First-principles data

- Hf4SbAsP2 (P-6m2), (11-20) surface, d_slab = 7.4 Å: DFT (r2SCAN) mean density of states in a window of roughly ±0.2 eV centred on EF 0.560 states/eV per atom